compound, space group, system, functional, remark, result
isolated neutral V–Hg atom pair, -, "lowest-energy electronic solution found, vs. two non-interacting atoms", scalar-relativistic r2SCAN, not checked against measurements; r2SCAN's free V atom has a configuration that isn't the lowest in CCSD(T), interaction energy at a separation of 1 Å 170.7 eV; interaction energy at a separation of 1.1 Å 110.7 eV; interaction energy at a separation of 1.2 Å 73.15 eV; interaction energy at a separation of 1.3 Å 48.97 eV; interaction energy at a separation of 1.4 Å 32.90 eV; interaction energy at a separation of 1.5 Å 22.09 eV
gaseous CH2FCN, -, name: fluoroacetonitrile, CCSD(T)//ωB97X-D3(BJ), not checked against measurements, adiabatic electron affinity (anion strongly elongated) -0.06 eV; vertical detachment energy of the anion (strongly elongated geometry) 2.68 eV
gaseous RhCl4, -, name: rhodium tetrachloride, r2SCAN-D4//ωB97X-D3(BJ), -, electronic energy of the quartet relative to the doublet 0.01 eV
diamond (C), -, "F_C defect, spin state with total moment 1 μB for defect charge 0 and 2 μB for defect charge -1", HSE06 hybrid DFT, may be a broken-symmetry spin state; such values missed their lab check, full width at half maximum of the emission band at 0 K for electron capture at charge 0 0.16 eV; 0 K emission peak width (FWHM) for capture of a VBM hole by the -1 charge state 0.17 eV
clean Mo(110) surface, -, "H2 adsorbed on a full inhibitor layer of methoxytrimethylsilane (bound by SiMe3(OMe) → SiC4H11O* + ½ H2; 2.6 per nm²), in-plane cell area 1.54 nm², pressure of the gas 10 Pa", transition-state theory on r2SCAN+rVV10, this method missed its lab check on layers' densities and losses; the adsorbed molecule has a nearly broken bond, "lg θeq for molecular adsorption at 250 °C, with no reactions considered -5.0"
gaseous HfCl, -, name: hafnium monochloride, ωB97M-V//ωB97X-D3(BJ), -, Hf-centred 5d character of the orbital holding the additional electron in the structurally relaxed anion 87 %; share of the attached electron's orbital in the relaxed anion not accounted for by the isolated atoms' occupied shells 11 %; root-mean-square radius of the excess electron's orbital at the optimized anion geometry 1.7 angstrom
reaction Co(iPr-dad)2* → Co(CH3CH(CH3)NCHCHNC(CH3)CH3)(iPr-dad)* + H* on Al/Co-terminated CoAl(110), -, "iPr-dad: 1,4-diisopropyl-1,4-diazabutadiene", RPBE//rev-vdW-DF2, "the program warned about an electronic state; the reactant is unbound in this method, so this means little", reaction barrier measured from the adsorbed reactant 0.38 eV
beta-Ga₂O₃, No. 12, Clᵢ defect, r2SCAN meta-GGA, -, "Q_Bader(Cl), q = +1 0.06 e; Q_Bader(Cl), q = -1 -0.69 e"